First-principles data

AlGaN4Sc2 (P4/mmm), under an applied pressure of 4.5 GPa by r²SCAN -> wavenumber of the lowest-lying optical phonon at the Brillouin zone centre (negative if imaginary) 121.2 cm-1
CGeSi2 (P63mc), (0001) biaxial strain, ε∥ = -2.25%, ε⊥ = 0 by GGA-PBEsol -> e-ph resistivity at 300 K (I ∥ ab) 37.86 μΩ·cm, e-ph resistivity at 300 K (I ∥ c) 52.76 μΩ·cm, electron-phonon mass enhancement parameter λ 0.658, 300 K electron mean free path 4.398 nm
AsLiZn (R-3m) by rVV10 -> atomic volume 20.6 A^3/atom
Ag2Al2Mg (C2/m), under an applied pressure of 3 GPa by PET-OMat-S (machine-learned potential) (remark: without LO-TO splitting) -> top zone-centre optical mode 357 cm-1
Li2SiS3 (Cc) by GGA-PBEsol (remark: without LO-TO splitting) -> top zone-centre optical mode 586 cm-1
CdHfN2 (R-3m), cell parameters taken from ZnHfN2 by LDA -> calculated direct gap Eg,dir 1.657 eV
PtTa5 (Cmmm) by r²SCAN -> atomic volume 17.4 A^3/atom
AlLa3O (Pm-3m), strained +3.38% in shear between [110] and [001] by r²SCAN -> average DOS within approximately ±0.2 eV of the Fermi level 0.565 states/eV per atom, unscreened plasma energy averaged over polarisation directions 3.881 eV, ⟨ρλ⟩ (orientational average) 18.21 10⁻¹⁶ Ω m², strain energy per atom 3.357 meV per atom, shear stress τ 1.242 GPa
Cd2InKSe2Te2 (Fmm2) by MACE-MPA-0 (machine-learned potential) -> atomic volume 35.5 A^3/atom
Ag3MnS4 (I-42m) by WC -> average DOS within approximately ±0.4 eV of the Fermi level 0.369 states/eV per atom, spin polarization P close to the Fermi level 52.68 %, highest spin magnetic moment among all atomic sites 1.940 μ_B
AlN3ScY (P3m1), ε = +2.4% along [1-100], all other strain components zero by LC-ωPBE -> calculated energy band gap 6.18 eV
CdP2Si (I-42d), ε = +1.5% along [100], all other strain components zero by HSE -> average nearest-neighbor distance 2.344 Å, shortest bond length from Si to its first coordination sphere 2.263 Å, longest center-to-vertex distance in the Si coordination polyhedron 2.267 Å
AuIn2Pd (P-3m1), -3% (0001) biaxial strain by HSE12 -> average DOS within approximately ±0.2 eV of the Fermi level 0.403 states/eV per atom, ⟨vF⟩ 9.959 10⁵ m/s, strain energy per atom 4.328 meV per atom, mean in-plane normal stress in the tension-positive convention -0.856 GPa
orthorhombic GeN2Zn (Pna21) by GGA-PBEsol -> wavenumber of the lowest-lying optical phonon at the Brillouin zone centre (negative if imaginary) 126.4 cm-1, average high-frequency dielectric constant 6.061, n_avg (long-wavelength limit, mean over directions) 2.462; vs measured: GeN2Zn (Pna21): refractive index 2.34 (film, at 632.8 nm, in the basal plane, TM guided mode, assumed to be n_y)
CuRh2Si (Fm-3m) by r²SCAN -> atomic volume 12.4 A^3/atom
Hg6S5Se (R3m) by Stillinger-Weber (force field) -> wavenumber of the lowest-lying optical phonon at the Brillouin zone centre (negative if imaginary) 25.41 cm-1
P2S2Se (Immm) by r²SCAN -> average DOS within approximately ±0.4 eV of the Fermi level 0.305 states/eV per atom
L12 Fe3Ga (Pm-3m), +2% biaxial strain in the (001) plane by r²SCAN -> wavenumber of the lowest-lying optical phonon at the Brillouin zone centre (negative if imaginary) 188.9 cm-1
K2PdS3 (C2/m) by AM05 (remark: doubtful) -> electron band mass 2.39 m_0
Al2AuZr (P4/mmm) by r²SCAN -> average DOS within approximately ±0.2 eV of the Fermi level 0.376 states/eV per atom, ⟨vF⟩ 6.488 10⁵ m/s, unscreened plasma energy averaged over polarisation directions 5.209 eV, free-carrier plasma energy in the ab plane 5.018 eV, ħω_p,c 5.571 eV, ⟨ρλ⟩ (orientational average) 13.02 10⁻¹⁶ Ω m²
Ag4CaP2 (Cmmm), under an applied pressure of 2.5 GPa by r²SCAN -> a-axis lattice constant 4.100 Å, cell length b 14.96 Å, c-axis length 4.082 Å, mass density 7.077 g/cm3, average nearest-neighbor distance 2.557 Å, shortest bond length from Ag to its first coordination sphere 2.591 Å
Si3Sn (P-3m1), [0001] axis strained uniaxially by +4.5% by MS0 -> atomic volume 24.2 A^3/atom
N3TaZr2 (Immm), cell parameters taken from Zr2VN3 by GGA-PBEsol (remark: without LO-TO splitting) -> top zone-centre optical mode 591 cm-1
Cl6LiRbSn (P312), -1.6% (0001) biaxial strain by DD-r2SCANH -> calculated energy band gap 6.70 eV